DFT results

ordered Hf0.5Zr0.5O2 in I4_1/a, #88
functional: vdW-DF-cx
volume: 11.1 Å³ per atom

GeSi2O6 in C2, on the lattice of ZrSi2O6
functional: DFT (PBE)
remark: doubtful
hole mass (harmonic mean over directions): 4.082 m_e

ordered Ta0.5Nb0.5Co3 in P4/mmm, #123, +2.4% uniaxial strain along [001]
functional: MACE-MPA-0 (machine-learned potential)
volume: 12.3 Å³ per atom

Ga4Al2N3P3 in Cm, #8, -1.5% biaxial strain in the (100) plane
functional: DFT (PBEsol)
volume: 14.9 Å³ per atom